Computed values

a-InGaZnO (In:Ga:Zn = 4:2:3), O atom (bonded to 2 In, 1 Ga and 1 Zn at 1.90 to 2.31 Å), pristine structure from quench run 5 by LAK on r2SCAN geometries (remark: such values missed their lab check; a learned potential made the glass) → ¹⁷O C_Q 1.63 MHz
AlMe3 adsorbed on the bare (100) surface of TiC, molecular adsorption, coverage 0.82 nm⁻² by rev-vdW-DF2 → shortest interfacial Al-C bond, adsorbate Al to substrate C 2.08 Å
amorphous In-Ga oxide (In:Ga = 3:1), O atom (bonded to 4 In; 2.70 Å from the defect) at an O vacancy (charge +2; the missing O was bonded to 3 In; nearest metals In at 2.3 Å, In at 2.5 Å, In at 2.6 Å, In at 2.6 Å and Ga at 3.5 Å) by HSE06 on r2SCAN geometries (remark: such values missed their lab check; a learned potential made the glass) → ¹⁷O C_Q 4.53 MHz
initially bare MgO(100), after replacing 2.8 O per nm² by 2 Br each, reaction O(surface) + 2 HBr(g) → 2 Br(surface) + H2O(g), 1.41 nm² cell by r2SCAN+rVV10 (remark: not checked against measurements; a rebuilt layer, which a real surface needn't reach) → mean reaction energy between zero coverage and this coverage -1.06 eV, ΔEr averaged over the coverage interval starting at 0.7 nm⁻² and ending at this coverage -1.09 eV
reaction CoCp(CO)2* + H* → Co(CO)2* + CpH* on Al/Co-terminated CoAl(110) by harmonic transition-state theory on RPBE//rev-vdW-DF2 (remark: only an estimate, as no saddle converged) → common logarithm of the rate constant of the back reaction in s⁻¹ per site, at 300 °C and unit coverages 6.5
α-cristobalite SiO2(101) with 4.9 OCH3 per nm² by r2SCAN+rVV10 (remark: a thin slab's edges, which may be those of its other face) → valence band edge energy on the absolute vacuum scale -6.71 eV
a-HfO₂ with an OH site density of 6.7 sites/nm², reaction O-[C3H9Si]* + Hf(NMe2)4 → O-Hf(NMe2)3* + [C3H9Si]NMe2 (Hf(NMe2)4 = tetrakis(dimethylamido)hafnium) at a full inhibitor layer of (dimethylamino)trimethylsilane (bound by SiMe3(NMe2) + H* → SiC3H9* + C2H7N; 2.5 per nm²), 1.19 nm² periodic slab model by ωB97M-V//r2SCAN+rVV10 (remark: not checked against measurements; one patch of a glass that a learned potential made; other bonds change too) → reaction energy with the products still adsorbed, referenced to the separated reactants -0.48 eV, E(separated products) − E(separated reactants) -0.19 eV
neutral Tc atom interacting with a neutral Ba atom in vacuum, classical trajectories on the repulsive branch of the lowest potential curve found, at the stated c.m. energy by scalar-relativistic PBE0 (remark: not checked against measurements) → MTCS at 100 eV 5.31 Å², MTCS at 300 eV 3.50 Å², MTCS at 1000 eV 1.97 Å², MTCS at 3000 eV 1.07 Å²
Y-substituted Pbca Hf₀.₅Zr₀.₅O₂ (6.25% of cation sites) carrying both compensating (1.56%) and uncompensated (3.12%) vacancies on the O sublattice, no applied stress, one SQS realization with cell contents Hf₁₅Zr₁₅Y₂O₆₁ by r2SCAN+rVV10 (remark: not checked against measurements) → theoretical bandgap energy (counting any defect levels) 0.90 eV
ferroelectric orthorhombic (Pca2_1) HfO₂ with 1.56% uncompensated oxygen vacancies (per O site), Hf₃₂O₆₃ cell at zero stress, most favorable ferroelectric switching path found without constraints in 32 formula units by HSE06 on r2SCAN+rVV10 geometries (remark: not checked against measurements; a path that begins at a vacancy wasn't tried) → ferroelectric switching barrier 70.7 meV per formula unit
polar-oriented Al₀.₂₅Ga₀.₇₅N with Si₃N₄ overlayers, Si atom (bonded to 3 N at 1.78 to 1.80 Å; 1.8 Å from the defect's centre; 1.1 Å into the amorphous Si3N4 from the interface at the N face (000-1) of Al0.25Ga0.75N) at an N vacancy (charge +2; spin moment 1 μB; 1.8 Å into the amorphous Si3N4 from the interface at the N face (000-1) of Al0.25Ga0.75N) in a stack by HSE06 hybrid DFT (remark: one small model of the interface) → ground-state intrinsic atomic orbital charge q_IAO of Si 1.08 e
gaseous ZnCl2(thf)⁻, doublet, anion of: dichloro(tetrahydrofuran)zinc by ωB97X-D3(BJ) → zero-point energy correction 3.294 eV
amorphous Si3N4 with 4.3 NH2 and 4.3 NH per nm², reaction N-H* + SiH(NMe2)3 → N-SiH(NMe2)2* + HNMe2 (SiH(NMe2)3 = tris(dimethylamino)silane), 1.16 nm² cell by optB88-vdW//r2SCAN+rVV10 (remark: r2SCAN+rVV10 missed its lab check on barriers; its edge-sharing tetrahedra may be unusually reactive; one patch of a glass that a learned potential made; the adsorbed and transition states count from slightly different forms of the surface; the slab has a lower form) → activation barrier relative to the adsorbed state 1.30 eV
single Y atom on free-standing ML 1T-TiS₂ with a top-bottom S vacancy pair at the shortest possible separation by RPBE on r2SCAN+rVV10 geometries (remark: not checked against measurements; the empty opening is metastable; assumes that the spin changes freely) → energy barrier for passing through the monolayer from the landing site 1.09 eV, energy barrier for passing through the monolayer from its lowest-energy site 1.04 eV
near-interfacial C DB (three back bonds to Si) with added H in model 3 of a stack of SiO₂ on {0001}-oriented 4H-SiC, 0.9 Å inside 4H-SiC from interface 2, SiO₂/4H-SiC on the (0001̄) C face by HSE06 hybrid DFT (remark: one site in one model; a lower structure may be missing; this method missed its lab check) → passivation energy (negative if exothermic) relative to molecular H₂, for EF at the 4H-SiC mid-gap -2.19 eV
P21/c HfO₂ with 6.25% of the cations replaced by Al and 6.25% by Nb, no applied stress, one SQS realization with cell contents Hf₂₈Al₂Nb₂O₆₄ by r2SCAN+rVV10 (remark: not checked against measurements) → shortest lattice parameter of the pseudocubic cell 5.067 Å, intermediate pseudocubic lattice constant 5.124 Å, longest pseudocubic lattice constant 5.272 Å